At the DFT-PBEsol level, Ag₃Zn₃Ga₂(010) (C2/m) (8.5 Å thick film) (remark: doubtful) shows a D(E) averaged from about 0.2 eV below to about 0.2 eV above EF of 0.267 states/eV per atom.
According to DFT-PBEsol, Si substituting for Al (site 3 of 3) in Ca2Pd3Al4Ge (P-4m2) (12.5% Si) has a D(E) averaged from about 0.4 eV below to about 0.4 eV above EF of 0.442 states/eV per atom.
At the vdW-DF3-opt2 level, Mg₂HfZr₃N₆ (C2/m) shows a D(E) averaged from about 0.4 eV below to about 0.4 eV above EF of 0.221 states/eV per atom.
At the DFT-HSE06 level, LaSc₂Ga₄(100) (Immm) (4.1 Å thick film) shows a work function φ of 3.33 eV.
At the DFT-HSE06 level, a tungsten substitutional on silicon (W_{Si}) in 2H-SiC (1 out of 36) (remark: doubtful) shows a theoretical max. energy gap near EF of 1.404 eV. Measurements on undoped SiC (2H, P63mc) find a band gap of 3.2 eV.
According to SCAN, SrCaGe (F4̄3m) has a theoretical max. energy gap near EF of 0.674 eV and a theoretical HOMO-LUMO gap of 0.674 eV.
According to PBEsol+DMFT, a gallium substitutional on aluminum (Ga_{Al}) in SrRhAl₄Si₂ (P4/mmm) (1 out of 16) has a maximum dynamically screened moment of a d shell in the paramagnetic state of 0.031 Bohr magnetons and a largest instantaneous d-electron local moment of 1.078 Bohr magnetons.
According to B3LYP, the neutral phosphorus vacancy (V_{P}) (site 1 of 2) in B₄P₃Sb (Amm2) (64-atom simulation cell) has a total spin magnetic moment of the cell of 1 Bohr magnetons and a max. atomic spin moment ms of 0.206 Bohr magnetons.
At the DFT-PBEsol level, a (010)-oriented slab of CdNiF₄ (t_film ≈ 10 Å, surface ∥ parent {110}_tet) shows a cell parameter a of 3.238 Å, a lattice constant b of 6.932 Å, an avg. NN distance rNN of 2.040 Å and a thickness t measured between outermost atomic centres of 9.398 Å.
According to DFT (LDA), the (0001) surface of Au2Sb (P63/mmc) (17.1 Å film) (remark: doubtful: it includes the strain energy of another functional's geometry) has a γ_surf of 1.63 J/m^2.
At the rVV10 level, TiPtSe3Te (P3m1) shows a D(E) averaged from about 0.4 eV below to about 0.4 eV above EF of 0.538 states/eV per atom.
According to DFT-HSE06, a cadmium substitutional on hafnium (Cd_{Hf}) in B1 HfN (doped with 6.25% cadmium) has a D(E) averaged from about 0.4 eV below to about 0.4 eV above EF of 0.242 states/eV per atom.
At the SevenNet-0 (machine-learned potential) level, CsKOs₂F₁₂ (R3̄m) shows a Voigt–Reuss–Hill shear modulus of 6.48 GPa, an aggregate Young's modulus Y (VRH) of 17.22 GPa, a second-order elastic constant C11 of 28.30 GPa, a second-order elastic constant C12 of 14.29 GPa, a second-order elastic constant C13 of 8.39 GPa and a second-order elastic constant C33 of 31.26 GPa.
According to HSE12s+SOC, Y2SnTe4 (C2/m) has a theoretical min. direct gap of 1.347 eV.
At the DFT-r2SCAN level, the neutral platinum vacancy (V_{Pt}) (14-fold site) in Sc₄Pt₃Ag (R3̄m) (32-atom simulation cell) shows a D(E) averaged from about 0.4 eV below to about 0.4 eV above EF of 0.633 states/eV per atom.
According to DFT-HSE06, HfZr3Sn2N2 (P3m1) (remark: doubtful) has a D(E) averaged from about 0.4 eV below to about 0.4 eV above EF of 0.406 states/eV per atom.
At the DFT-r2SCAN level, AuAg₅ (P4/mmm) shows a theoretical Eg of 0.00 eV.
At the WC level, InAlP₂ (Pm) shows a theoretical max. energy gap near EF of 1.454 eV and a theoretical HOMO-LUMO gap of 1.454 eV. In experiments on Al0.5In0.5P (alloy, F-43m), the smallest direct gap is 2.61 eV (film, 6e+17 carriers per cm³, p-type cladding layer in laser structure, photoreflectance).
According to DFT-PBEsol, δ-Pd₂Al₃(112̄0) (6.3 Å thick film) has a theoretical Eg of 0.00 eV.
At the DFT-r2SCAN level, a boron substitutional on selenium (B_{Se}) in Ta₂Se (P4/nmm) (1 out of 8) (remark: doubtful: it includes the strain energy of another functional's geometry) shows a substitutional energy of 1.32 eV.
At the DFT-HSE06 level, the (010) surface of InAlN2 (Pna21) (10.0 Å film) shows a γ_surf of 1.91 J/m^2.
At the DFT-PBEsol level, SrRhZn(100) (P4/nmm) (11.2 Å thick film) shows a γ_surf of 0.95 J/m^2.
At the DFT-r2SCAN level, a neutral Ga-on-Cu antisite (5-fold site) in Ca2Cu3ZnGa4 (P-4m2) (30-atom cell) shows an average outward relaxation of the first-neighbor shell around the defect of 0.073 Å and a largest atomic shift in the host crystal of 0.264 Å.
At the DFT (LDA) level, InGa₃PAs₃(010) (P1) (8.1 Å thick film) (remark: doubtful: it includes the strain energy of another functional's geometry) shows a γ_surf of 0.73 J/m^2.
At the r2SCAN+SOC level, the (110) surface of Sc3AuAl2 (P4/mmm) (4.8 Å film) shows a γ_surf of 1.36 J/m^2.
According to DFT-r2SCAN, the neutral gallium vacancy (V_{Ga}) in Y₂ScGa₂ (P4/mbm) (30-atom simulation cell) has a largest atomic shift in the host crystal of 0.180 Å.
At the DFT (LDA) level, Ag₅In₄(010) (P1̄) (9.1 Å thick film) shows a D(E) averaged from about 0.2 eV below to about 0.2 eV above EF of 0.379 states/eV per atom.
According to DFT-PBEsol, CsMnVCl6 (P312) has a bulk modulus B0 of 19 GPa.
According to PBEsol+U, a bromine substitutional on sulfur (Br_{S}) (site 1 of 2) in Cs₂Ni₃S₄ (P6₃/mmc) (1 out of 16) has a total spin magnetic moment of the cell of 1 Bohr magnetons and a max. atomic spin moment ms of 0.545 Bohr magnetons.
At the DFT-HSE06 level, TaPd(110) (P4/mmm) (11.8 Å thick film) shows a work function φ of 4.18 eV.
According to DFT-r2SCAN, the neutral oxygen vacancy (V_{O}) in Ba₄NiO₆ (R3̄c) (44-atom simulation cell) has a total spin magnetic moment of the cell of 2 Bohr magnetons and a max. atomic spin moment ms of 0.793 Bohr magnetons.
At the DFT-r2SCAN level, alpha-CTa₂ shows a D(E) averaged from about 0.4 eV below to about 0.4 eV above EF of 0.231 states/eV per atom.